[HSE06@PBE] SnSi2O6 [C2/c], +1% biaxial strain in the (100) plane, other dimensions held: theoretical bandgap energy = 5.04 eV
[GLLB-SC] Zn₃CdTe₄ [Cm], (001) plane strained biaxially by -1.5%: theoretical bandgap energy = 1.76 eV